{"compound": "rock-salt ZrC", "space_group": "Fm-3m, No. 225", "system": "Li substitutional on Zr (Li_Zr), 1 out of 16", "method": "HSE06", "density of states within about 0.4 eV of the Fermi level [states/eV per atom]": 0.219}